DFT results

B1 MgO, N_O-V_Mg complex, charge -2, spin 1/2, about C4v symmetry, nucleus: Mg with 5 O at 2.07 to 2.11 Å and 1 N at 2.10 Å, 2.1 Å from the atom with the most spin
functional: PBEsol on HSE06 geometries
remark: the isotropic part lacks core polarization
isotropic hyperfine constant a(²⁵Mg): -15.5 MHz
²⁵Mg axial hyperfine parameter b (A∥ = a + 2b): -2.56 MHz